Calculated properties

| formula | symmetry | method | net magnetic moment μ [μ_B/atom] |
|---|---|---|---|
| titanium dioxide | P321, trigonal | r2SCAN | 0.00 |